With r²SCAN, we obtain for tetragonal Mn5As4 (I4/m) a 3d-projected electron count per Mn site in the occupied bands of 5.6, a centroid of the occupied Mn 3d PDOS (EF = 0) of -3.41 eV, a 4s-projected electron count per As site in the occupied bands of 1.7, a centroid of the occupied As 4s PDOS (EF = 0) of -11.49 eV, a 4p-projected electron count per As site in the occupied bands of 4.0 and a centroid of the occupied As 4p PDOS (EF = 0) of -3.57 eV.